Simulation summary

crystal	system	functional	mean O-Mo bond length to the surface [Å]	mean charge of a molecule's largest adsorbed fragment from Bader analysis [e]	change in cell dipole moment relative to the uninhibited surface, positive with the positive end outward [e Å]
clean Mo(110) surface	inhibitor layer of methanesulfonic acid (bound by MeSO3H → CH3SO3* + ½ H2), 1.54 nm² cell, 0.7 molecules per nm²	r2SCAN+rVV10	2.23	-0.76	0.73